Calculated properties

We ran r2SCAN on the Σ31 (7-32)[11-2] symmetric tilt grain boundary in bcc Mo and found that its smallest distance between two Mo atoms is 2.42 angstrom.